Calculated properties

Task: estimate the r2SCAN+rVV10 result for Ba3InO3N (R3m).
Answer: energy of formation -1.9 eV per atom

Q: What does DFT (PBE) give for Gd2S3 (P42/nmc)?
A: The energy of formation is -2.1 eV per atom.

Q: What does r2SCAN+rVV10 give for Cu2BrCl (P-4m2)?
A: The energy of formation is -0.4 eV per atom.

Task: estimate the r2SCAN meta-GGA result for LaBiOSe2 (P4/nmm).
Answer: energy of formation -1.9 eV per atom

Q: What does r2SCAN meta-GGA give for MgCrNb2O6 (R3)?
A: The energy of formation is -2.6 eV per atom.

Task: estimate the r2SCAN+rVV10 result for CaBe2Se3 (Cmc21).
Answer: energy of formation -1.3 eV per atom

Q: What does r2SCAN meta-GGA give for LiLaTi2O6 (R3)?
A: The energy of formation is -3.3 eV per atom.

Q: What does r2SCAN meta-GGA give for LiMnN (Fddd)?
A: The energy of formation is -0.5 eV per atom.